formula & symmetry & case & functional & remark & result \\
\hline
surface reaction Mo(NH)(CO)(ads) → Mo(NH)(ads) + CO(ads) on Mo/N-terminated β-Mo$_2$N(001) & - & - & RPBE//rev-vdW-DF2 & an earlier saddle may be higher & intrinsic activation energy of the surface step, from the adsorbed reactant 0.62 eV \\
Cl substituting for one Ir atom at a depth of 2.2 Å in Ir(111) & - & - & RPBE on rescaled rev-vdW-DF2 geometries & the same calculation in rev-vdW-DF2 missed its lab check on pure metals & substitution energy ΔE$_{sub}$ (Cl source: HCl gas minus 0.5 H$_2$, Ir sink: solid Ir) 5.06 eV; solute segregation energy (zero at the corresponding site 4.4 Å deep, negative where this site is more stable) -0.38 eV \\
gas-phase dissociative electron attachment e⁻ + GaMe2(vinyl) → GaMe2⁻ + C2H3 & - & - & CCSD(T)//ωB97X-D3(BJ) & not checked against measurements & 0 K thermochemical limit for the reaction 2.63 eV \\
the gas-phase reaction BiH3 → BiH2 + H & - & - & a collision-limit estimate on CCSD(T)//PBE0-D3(BJ) & not checked against measurements & log₁₀ of the upper-bound high-pressure-limit rate coefficient in s⁻¹ at 200 °C -10.5; log₁₀ of the upper-bound high-pressure-limit rate coefficient in s⁻¹ at 300 °C -5.7; log₁₀ of the upper-bound high-pressure-limit rate coefficient in s⁻¹ at 400 °C -2.4 \\
La2Rh2In & P4/mbm & r2SCAN structure & r²SCAN+SOC & - & specific Sharvin conductance, (001) plane 0.374 ×10¹⁵ S/m²; specific Sharvin conductance, (100) plane 0.238 ×10¹⁵ S/m²; specific Sharvin conductance, (110) plane 0.238 ×10¹⁵ S/m²; specific Sharvin conductance, (101) plane 0.360 ×10¹⁵ S/m²; specific Sharvin conductance, (111) plane 0.345 ×10¹⁵ S/m² \\
Ti 6-mer on Si(111) with a complete CH$_3$ termination of one CH$_3$ on every top Si atom & - & lowest-energy isomer identified, without surface reaction & r²SCAN+rVV10 & this method missed its lab check; may include a change of the surface itself; rests on an intact structure that is metastable against reacting with the surface & ΔE per atom relative to bulk metal 2.41 eV; energy released per atom on forming the adsorbed cluster from free gas-phase atoms (positive if exothermic) 2.46 eV; binding energy relative to separate adsorbed clusters of 4 and 2 atoms (positive if bound) 3.23 eV; binding energy relative to separate adsorbed clusters of 3 and 3 atoms (positive if bound) 5.19 eV \\
the reaction Ni(iPr-dad)2* → Ni(CH3CH(CH3)NCHCHNC(CH3)CH3)(iPr-dad)* + H* on Ni/Si-terminated NiSi(111) precovered with 13.0 Si per nm² & - & 1.54 nm² cell, iPr-dad: 1,4-diisopropyl-1,4-diazabutadiene & rev-vdW-DF2 & the search may have missed a lower arrangement of the layer & C–H distance in the transition state, breaking bond 1.55 Å; rigid-slab imaginary frequency at the first-order saddle point, given as a positive number 616 1/cm; Bader charge on the adsorbate in the transition state (net) -0.58 e; ZPE correction to E$_a$,fwd -0.17 eV \\
perovskite SrTiO3 with 6 Ba for Sr in 8 formula units & - & one quasi-random cell, stress-free, space group Cm, pseudocubic axes a ≤ b ≤ c & DFT-PBEsol & not checked against measurements; the cell is polar, so this may be a frozen ferroelectric's response; omits the quantum motion that keeps real SrTiO3 non-polar; includes local shifts around the defects & ionic polarisation using formal charges 21.0 μC/cm² \\
cyclo[CH2CH2CH2CH2CHCH] adsorbed on Si-terminated TiSi(210) (axes b < c < a) & - & - & optB88-vdW//rev-vdW-DF2 & the same calculation in rev-vdW-DF2 missed its lab check & surface binding energy of the adsorbate, E$_b$ (negative if bound) -0.90 eV; E$_{form}$ using CH$_4$ gas and H$_2$ gas as references 4.31 eV \\
reaction [Hf(SO$_4$)(OH)$_2$(H$_2$O)$_3$] + HSO$_4$⁻ + H⁺ ⇌ [Hf(SO$_4$)$_2$(H$_2$O)$_4$] + H$_2$O in aqueous solution & - & ligand, in any protonation state: sulfate & PBE0-D3(BJ)/SMD//B3LYP-D4 with 12 explicit outer waters & not checked against measurements, and ωB97M-V/SMD's mean absolute error on binding constants is 1.8 log units & log_10 K (25 °C) 8.7 \\
amorphous InGaZnO4 of low density (4.75 g/cm³) & - & In atom (with a share of the trapped electrons; neighbours O at 2.14, 2.18, 2.19 and 2.19 Å; nearest metal Ga at 2.64 Å; 2.55 Å from the defect) at an O vacancy holding one H (charge -1; as H on metal; the missing O was bonded to 1 In, 1 Ga and 2 Zn; nearest metals Zn at 1.7 Å, Ga at 2.0 Å, Zn at 2.3 Å, In at 2.5 Å and Zn at 3.2 Å) & DFT-r2SCAN & a learned potential made the glass; it may ionize in a larger cell; metals trap two of the electrons, and in HSE06 such forms are almost never as stable as charge +1 & increase in s-electron count within the atomic sphere relative to the same atom without the defect 0.11 \\
coincidence interface of C54 TiSi2(001) with Ti-terminated TiN(111) & - & TiN strained -3.1% and -3.6% to fit a 7:19 ratio of surface cells at 4.2° rotation, in the setting with a shortest and c longest & DFT-PBEsol & not checked against measurements; an idealized interface; the partner is strained, as a thick film wouldn't be; the interface was relaxed in a higher electronic state; its electronic or magnetic state is unsure & work of separation for cleavage within the TiSi$_2$, with its interfacial layer left attached 3.34 J/m2 \\
amorphous Al$_2$O$_3$ with 7.2 OH/nm² & - & reaction O-H* + MoCl5 → O-MoCl4* + HCl at a full inhibitor layer of hexafluoroacetylacetone (enol) (bound by Hhfac + OH* → C5HO2F6* + H2O; 2.7 per nm²), surface cell area 1.11 nm², p = 10 Pa & transition-state theory on rev-vdW-DF2//r²SCAN+rVV10 & not checked against measurements; one patch of a glass that a learned potential made; the slab has a lower form; with estimated vibrations & Arrhenius activation energy of the reaction from the adsorbed state at 400 °C 2.50 eV; log10 of the rate constant from the adsorbed state in s⁻¹ at 400 °C -8.4; log10(k_−1/s⁻¹) for the reverse step at 400 °C 9.7; log10 of the reaction probability at 400 °C -23.0 \\
4H-SiC & - & $\mathrm{F_{i}}$-$\mathrm{F_{i}}$ associate, 4H polytype, charge 0, C1 symmetry, local vibrational mode: the 2nd highest of 2, in a phonon gap & RPBE at r²SCAN's lattice & its lab check passed, but had no case like this & harmonic wavenumber 622 1/cm \\
a (100) superlattice of rutile TiO2 and ZrO2 & - & 1 and 1 cation planes in turn, stress-free, space group Cmc21, the ideal rutile cell's axes & DFT-PBEsol & the same calculation in PBEsol on the r2SCAN+rVV10 structure missed its lab check & optical relative permittivity parallel to a 5.70; high-frequency dielectric constant along b 5.70; ε^∞_cc 6.06 \\
slab model of the orthorhombic Pca21 HfO$_2$ (011) surface (free-standing, 8 cation layers) & - & 3 adsorbed H$_2$O per face in a 37 Å² cell, negative face given 1 H⁺ taken from the positive face, polar direction c & one-shot HSE06 on r²SCAN+rVV10 orbitals and geometries & this method missed its lab check; some molecules are loosely bound and turn easily; sensitive to the arrangement of H; the k-mesh can miss a band edge & IP (bulk VBM, P⁺ surface) 7.30 eV; bulk-referenced IP on the negative side of the polarization 7.38 eV \\
Cu/Cu via interface, fcc (001) on both sides, with 7 O atoms/nm² at the interface & - & sequence from the lowest layer up, close-packed atomic rows parallel to each other & r²SCAN + Landauer transport & this method missed its lab check on sharp joins of pure metals; an idealized interface & Sharvin-corrected specific resistance 0.881 fΩ m²; mean electron reflection probability 49.5 %; Landauer conductance per unit cross-sectional area 0.5616 ×10¹⁵ S/m² \\
hydroxylated monoclinic ZrO$_2$(001) with 7.5 bridging OH/nm² & - & reaction O-H* + Ti(OiPr)4 → O-Ti(OiPr)3* + iPrOH (first ligand exchange), A = 1.07 nm² per surface cell & transition-state theory on HSE06-D3(BJ)//r²SCAN+rVV10 & r2SCAN+rVV10 missed its lab check on barriers; crowded by its periodic images; the products lie above the transition state & lg(k/s⁻¹), adsorbed state → TS, at 100 °C 10.6; lg(k/s⁻¹), adsorbed state → TS, at 200 °C 11.0; lg(k/s⁻¹), adsorbed state → TS, at 300 °C 11.2; lg(k/s⁻¹), adsorbed state → TS, at 400 °C 11.4 \\
isolated Al atom on a suspended pristine InSe monolayer & - & as adsorbed & r²SCAN+rVV10 & - & Bader charge of Al 0.83 e; nearest-neighbour Al–Se distance 2.82 Å \\
gaseous CoCp(cod) & - & cod: 1,5-cyclooctadiene & PBE0-D3(BJ) & - & magnitude of the dipole moment 0.09 D; HOMO energy, E$_{HOMO}$ -5.48 eV; theoretical frontier orbital energy gap 5.13 eV; ZPVE 704.6 kJ/mol; standard entropy S° at 298 K 450 J/(mol K); harmonic frequency of the strongest IR band 3005 1/cm \\
clean Ru(0001) & - & reaction Ti(NMe2)4 → C8H23N4Ti* + H* (by C-H scission; Ti(NMe2)4 = tetrakis(dimethylamido)titanium) at a full inhibitor layer of (dimethylamino)trimethylsilane (bound by SiMe3(NMe2) → SiC5H14N* + ½ H2; 1.9 per nm²), less one molecule per cell,, A = 1.57 nm² per cell & rev-vdW-DF2//r²SCAN+rVV10 & not checked against measurements; an unconfirmed saddle; the inhibitors move aside, over an unknown barrier & transition-state energy relative to the separated reactants -1.75 eV; change in transition-state energy due to the inhibitor (inhibited − uninhibited, most favorable site on each) 0.90 eV \\
argutite (GeO$_2$) & - & $\mathrm{Ga_{Ge}}$, charge state -1 & DFT-r2SCAN & - & Ga–O distance to the 4 nearest O neighbors 1.94 Å; stretching force constant between gallium and each of its 4 nearest oxygen atoms 6.6 eV/Å²; Ga–O distance (5th to 6th nearest O atoms) 1.96 Å; bond-stretching force constant k between Ga and its 5th through 6th closest O atoms 5.1 eV/Å² \\
clean Co(0001) & - & surface Co atom (bonded to 9 Co, and to Cl and Mo of the adsorbate; 0.2 Å above the adsorbate-free surface's top heavy atom) beside reacted MoOCl4 (split into Cl2MoO (on Co) and 2 × Cl (on Co)), adsorbed at an areal density of 1.19/nm² & r²SCAN on r²SCAN+rVV10 geometries & other products may be lower & ground-state QTAIM charge of Co 0.11 e; QTAIM charge of Co in the presence of the core hole, including the hole's charge 0.00 e; ground-state local spin moment of Co 1.79 μB; μ$_{spin}$(Co) with the core hole 0.44 μB \\
SiBrI$_2$_ad → SiBrI_ad + I_ad on TiSi$_2$(021) (C49 phase, Si termination, axes b > c > a) & - & - & r²SCAN+rVV10//rev-vdW-DF2 & the same calculation in rev-vdW-DF2 missed its lab check; the surface itself rearranges; an adsorbate has partly split; further bonds break past the saddle & intrinsic activation energy of the surface step, from the adsorbed reactant 0.12 eV \\